{"formula": "Sn₂GeSi₇", "sg": "Cm, no. 8", "case": "(010) in-plane biaxial strain of +2%", "xc": "GFN1-xTB (tight binding)", "cell volume per atom [Å^3/atom]": 24.3}
{"formula": "FePtNi₄", "sg": "P3m1, no. 156", "case": "(0001) in-plane biaxial strain of +1%", "xc": "r²SCAN", "density of electronic states g(E) within roughly 0.2 eV on either side of the Fermi level [states/eV per atom]": 1.197, "spin polarisation near the Fermi level [%]": -75.11, "largest on-site spin moment [μB]": 2.887}
{"formula": "Nb6NiZn", "sg": "Pm-3", "xc": "PET-OMat-S (machine-learned potential)", "cell volume per atom [Å^3/atom]": 17.0}
{"formula": "zinc-blende SiGe", "xc": "rVV10", "cell volume per atom [Å^3/atom]": 22.1}